| crystal | space group | functional | remark | mixing enthalpy with respect to P21/m Ba2SiSe4 and P21/m Ba2SiS4 [meV per atom] |
|---|---|---|---|---|
| ordered Ba2SiSe0.5S3.5 | No. 1 | HSE06 | doubtful: it includes the strain energy of another functional's geometry | 7.870 |